DFT results

pyrochlore Sc2Si2O7 [Fd-3m]
functional: r2SCAN+rVV10
theoretical energy gap: 4.33 eV

Ca4GeTe5 [R-3m]
functional: HSE
theoretical energy gap: 2.14 eV

ZnGaO(PO4) [#58]
functional: r²SCAN
theoretical energy gap: 3.07 eV

CrAlB [#63]
functional: r²SCAN
theoretical energy gap: 0.00 eV

NaNbO2 [#194]
functional: HSE
theoretical energy gap: 2.30 eV

NaAgGaAlO4 [#7]
functional: HSE
theoretical energy gap: 2.77 eV

InSn [#123]
functional: r2SCAN+rVV10
theoretical energy gap: 0.00 eV
experimental value: InSn (phase not stated): band gap = 0 eV (a metal, no gap)

BaFeN3 [#63]
functional: GGA-PBEsol
theoretical energy gap: 0.00 eV

ilmenite-type ZnGeO3 [#148]
functional: G0W0 with spin-orbit coupling
theoretical energy gap: 5.00 eV

BP [#160], start: r²SCAN
functional: GW (G0W0 from r2SCAN)
theoretical energy gap: 2.16 eV
experimental value: BP (zinc blende, F-43m): band gap = 2.0 eV

Na2ZrS3 [#12]
functional: B3LYP
theoretical energy gap: 3.18 eV

BaPtF4 [#140]
functional: r2SCAN+rVV10
theoretical energy gap: 2.61 eV